Computed values

| Formula | Space group | Theory | Result |
|---|---|---|---|
| LaVN₂ | C2, #5 | r2SCAN meta-GGA | shear modulus of elasticity 60.4 GPa; modulus of elasticity 158 GPa; Poisson's ratio 0.31; density ρ 6.01 g/cm^3; bulk modulus (K) 135 GPa; A^U 0.16 |
| Sm3Ni6Ga2 | Im-3m | r2SCAN meta-GGA | C11 150 GPa; C12 79.4 GPa; C44 62.0 GPa |
| MnIn₂SbO₈ | Cmmm, #65 | r2SCAN+U | Vzz at the Mn nucleus 4.87 ×10²¹ V/m²; η of the EFG at Mn 0.81; Mn quadrupolar coupling magnitude 38.9 MHz; frequency of the uppermost Mn NQR line 10.6 MHz; Vzz at the In nucleus 4.12 ×10²¹ V/m²; η of the EFG at In 0.19 |
| CaTi₂O₅ | Pbam, #55 | r2SCAN meta-GGA | C11 166 GPa; C12 99.0 GPa; C13 92.8 GPa; C22 295 GPa; C23 95.7 GPa; C33 295 GPa |
| CuSn₂S₄ | Fd3̄m, #227 | r2SCAN meta-GGA | Im ε_inter at ħω = 0.5 eV 1.4; Im ε_inter at ħω = 0.75 eV 2.3; Im ε_inter at ħω = 1 eV 0.30; Im ε_inter at ħω = 1.25 eV 0.39; Im ε_inter at ħω = 1.5 eV 3.0; Im ε_inter at ħω = 2 eV 5.1 |
| Ti₃FeNi₂ | P4/mmm, #123 | r2SCAN meta-GGA | site-resolved magnetic moment (Fe) -1.32 μB; site-resolved magnetic moment (Ni) 0.12 μB |
| C₈H₁₀Mn₃N₈O₁₀ | P2₁/c, #14 | r2SCAN+rVV10 | density of states effective mass for electrons 10 m₀; conduction band effective density of states Nc at 300 K 8.5e+20 cm⁻³; energy separation to the next conduction band of the same spin 0.00 eV; mdh* 16 m₀; effective density of states for holes at T = 300 K 1.6e+21 cm⁻³; splitting between the top valence band and the next same-spin band 0.45 eV |
| YCuMg30O32 | P4/mmm | r2SCAN meta-GGA | computed energy band gap 1.78 eV |
| CsHgNiF₆ | Imma, #74 | r2SCAN+U | E_above_hull 14 meV/atom; density ρ 5.80 g/cm^3; heat of formation with spin-orbit effects included -2.119 eV/atom |
| HgInAlTe₂Se₂ | P1, #1 | r2SCAN+rVV10 shifted to the HSE06 gap | refractive index n for 589 nm light polarised at 63° to the c axis 3.23; n (λ = 589 nm, E at 21° to a) 3.34; refractive index at 589 nm in a direction 20° from the b axis 3.39 |
| Sr₂CoRu₃Si₄ | P4̄m2, #115 | r2SCAN meta-GGA | Im ε_inter at ħω = 3 eV 9.9; Im ε_inter at ħω = 5 eV 8.1 |
| CaMn₂Ge₂ | I4/mmm, #139 | r2SCAN meta-GGA | magnetization M 0.00 Bohr magnetons per atom |